First-principles data

According to GGA-PBEsol, the (100) surface of tetragonal ErMn₂Si₂ (I4/mmm) (5.7 Å film) has a workfunction of 4.0 eV.